DFT results

At the hybrid DFT (HSE06) level, CaY6Se8 in Fm-3m shows a bulk modulus K of 71 GPa. At the hybrid DFT (HSE06) level, AgCuIn4 in P4/mmm shows a bulk modulus K of 54 GPa.